formula, space group, case, functional, remark, ΔEf [eV/atom], experimental value
ScBiAl2O6, P-3m1, -, DFT (r2SCAN), -, -2.83, -
rhombohedral Al2BiLaO6, R32, -, DFT (PBE), -, -2.81, -
monoclinic Cu4AgNi, Pm, -, DFT (PBEsol), -, 0.08, -
orthorhombic TiSiGe, F222, -, MS2, doubtful: it includes the strain energy of another functional's geometry, -0.46, -
tetragonal SnTiPb2O6, P4/mmm, -, rSCAN, doubtful: it includes the strain energy of another functional's geometry, -2.11, -
rhombohedral Sn2C3, R-3m, -, DFT (r2SCAN), doubtful: it includes the strain energy of another functional's geometry, 1.13, -
monoclinic Sn2Si3GeP8, Pm, -, PET-MAD-S 1.6 (machine-learned potential), -, 0.10, -
Nb3WO8, Immm, -, DFT (PBE), doubtful: it includes the strain energy of another functional's geometry, -2.31, -
RhCuAl2, P4/mmm, -, DFT (r2SCAN), -, -0.70, -
Ni4P3S5, R3, -, DFT (r2SCAN), -, -0.40, -
monoclinic Pt4MoNbSi6, Pm, -, DFT (PBE), -, -0.63, -
Pb2HfSnO6, P4/mmm, -, DFT (PBEsol), -, -2.06, -
Na2SrTa2Te7, I4/mmm, -, DFT (PBEsol), -, -0.37, -
hexagonal SbB2N3, P6_3/mcm, -, rev-vdW-DF2, -, -0.40, -
hexagonal TaGeC2, P6_3mc, -, DFT (PBE), -, 0.33, -
rhombohedral TiNaNI, R3m, -, revPBE, -, -0.84, -
TaWO4, Cmmm, -, LAK, doubtful: it includes the strain energy of another functional's geometry, -2.43, -
Al3PAsSb, P3m1, -, PET-OMat-S (machine-learned potential), -, -0.36, -
trigonal Ge2As2Te5, P-3m1, P-3m1 order with 0% unlike pairs, rVV10, -, -0.02, -
cubic ZnCuPt2, Fm-3m, -, DFT (LDA), doubtful: it includes the strain energy of another functional's geometry, -0.38, -
Hg2STe, P3m1, -, SevenNet-0 (machine-learned potential), -, -0.13, -
orthorhombic GaCo3Tb3, Cmcm, -, DFT (PBE), -, -0.34, -
hexagonal Ba6SiN2Te, P-6m2, -, MACE-MPA-0 (machine-learned potential), -, -0.64, -
Ba2SiVS6, P-3m1, -, PET-OMat-S (machine-learned potential), -, -1.23, -
orthorhombic NaNO2, Imm2, -, DFT (PBE), -, -0.90, formation enthalpy = -85.9 kcal/mol (298 K)
orthorhombic MoHf2ZrSi8, C222, -, PET-OMAD-S (machine-learned potential), -, -0.60, -
trigonal PbSi5C3Ge3, P3m1, -, optB88-vdW, doubtful: it includes the strain energy of another functional's geometry, 0.19, -
Cd5ZnSSe5, Pm, -, SevenNet-l3i5 (machine-learned potential), -, -0.63, -
monoclinic Ag2TaTi, P2/m, -, r2SCAN+rVV10, -, 0.27, -
orthorhombic Ge2ZrSiO6, Amm2, -, DFT (PBE), -, -2.15, -
CdHgZnSe3, Imm2, -, MACE-MPA-0 (machine-learned potential), -, -0.51, -
TiAl2, Fm-3m, -, DFT (PBE), -, 0.24, -